{"formula": "Sn4Si3GeO16", "sg": "No. 25", "xc": "DFT-PBE", "direction-averaged hole mass mh (harmonic mean) [m_e]": 1.483}
{"formula": "TiSn3O8", "sg": "No. 21", "case": "neutral interstitial F atom, pure-element reservoirs, 36-atom supercell", "xc": "DFT-PBE", "formation energy E_f [eV]": 0.32}
{"formula": "(1 0 0) Li2AuNiO4 surface", "sg": "No. 119", "case": "8.6 Å slab", "xc": "PW91", "calculated electronic band gap [eV]": 0.00}
{"formula": "LiSrTiH6", "sg": "No. 216", "case": "Zn on the Li site, substituted fraction x = 1/4", "xc": "DFT-r2SCAN", "lattice parameter a [Å]": 7.604, "average of the 6 shortest interatomic distances from the doping site [Å]": 1.846, "change in average atomic volume [%]": -1.341}